Simulation summary

| formula | symmetry | case | theory | remark | result |
|---|---|---|---|---|---|
| SbCrN | P4/nmm | - | rSCAN | - | density of states within about 0.2 eV of the Fermi level 0.497 states/eV per atom; spin polarisation near the Fermi level 22.47 %; largest spin moment on one atom 0.605 μB |
| MnFe₂Ni₅ | C222, #21 | (001) biaxial strain, ε_∥ = +3%, ε_⊥ = 0 | GGA-PBEsol | - | density of states within about 0.2 eV of the Fermi level 0.913 states/eV per atom; spin polarisation near the Fermi level -53.19 %; largest spin moment on one atom 3.154 μB; energy relative to the unstrained cell 25.78 meV/atom; mean in-plane stress, positive in tension 11.86 GPa |
| EuAlGe | P-6m2, #187 | - | r²SCAN | - | density of states within about 0.2 eV of the Fermi level 0.919 states/eV per atom; mean Fermi velocity 2.479 10⁵ m/s; spin polarisation near the Fermi level 58.10 %; largest spin moment on one atom 6.858 μB |
| ordered Zr₀.₅Ti₀.₅C | R-3m, #166 | - | r2SCAN+rVV10 | - | density of states within about 0.2 eV of the Fermi level 0.134 states/eV per atom; energy relative to the C2/m structure -15.59 meV/atom |
| hcp Tl | - | 1.5 GPa | GGA-PBE | - | density of states within about 0.2 eV of the Fermi level 0.439 states/eV per atom; mean Fermi velocity 11.01 10⁵ m/s; Drude plasma energy (mean over directions) 7.581 eV; Drude plasma energy (in the basal plane) 7.062 eV; Drude plasma energy (along c) 8.525 eV; resistivity times mean free path, ρλ (mean over directions) 10.98 10⁻¹⁶ Ω m² |
| ordered SnSi₁.₅Ge₀.₅C₂ | R3m, #160 | (0001) in-plane biaxial strain of +0.5% | LDA | - | density of states within about 0.2 eV of the Fermi level 0.094 states/eV per atom; energy relative to the unstrained cell 0.742 meV/atom; mean in-plane stress, positive in tension 1.708 GPa |
| TaSnTe4 | P2/m | - | optB86b-vdW | - | density of states within about 0.2 eV of the Fermi level 0.400 states/eV per atom |
| Hf2Si | R-3m | - | r2SCAN+rVV10 | - | density of states within about 0.2 eV of the Fermi level 0.387 states/eV per atom; mean Fermi velocity 3.264 10⁵ m/s |
| ordered NbAs₀.₅P₀.₅ | Imm2, #44 | +5.4% shear, axes [100] and [010] | GGA-PBE | doubtful | density of states within about 0.2 eV of the Fermi level 0.189 states/eV per atom |
| LaMg₂Ge₂ | P-3m1, #164 | - | GGA-PBEsol | - | density of states within about 0.2 eV of the Fermi level 0.541 states/eV per atom; Drude plasma energy (mean over directions) 4.260 eV; Drude plasma energy (in the basal plane) 4.253 eV; Drude plasma energy (along c) 4.273 eV; resistivity times mean free path, ρλ (mean over directions) 15.53 10⁻¹⁶ Ω m²; resistivity times mean free path, ρλ (in the basal plane) 15.36 10⁻¹⁶ Ω m² |
| GePbCSn | P3m1, #156 | (0001) in-plane biaxial strain of -1.5% | GGA-PBE | doubtful | density of states within about 0.2 eV of the Fermi level 0.271 states/eV per atom; mean Fermi velocity 4.031 10⁵ m/s |
| BaSrHgAs₂ | P3m1, #156 | - | LDA | doubtful | density of states within about 0.2 eV of the Fermi level 0.099 states/eV per atom |